α-quartz GeO<sub>2</sub>, oxygen divacancy, q = 0 / DFT-r2SCAN (remark: such values missed their lab check) / initial-state Ge 2p BE shift vs. pristine bulk (one atom, 3.0 Å from defect center): 0.15 eV / initial-state O 1s BE shift vs. pristine bulk (one atom, 3.0 Å from defect center): -0.21 eV / initial-state O 1s BE shift vs. pristine bulk (one atom, 3.1 Å from defect center): 0.10 eV / initial-state O 1s BE shift vs. pristine bulk (one atom, 3.2 Å from defect center): -0.03 eV / initial-state O 1s BE shift vs. pristine bulk (one atom, 3.5 Å from defect center): 0.07 eV / initial-state O 1s BE shift vs. pristine bulk (one atom, 3.6 Å from defect center): 0.03 eV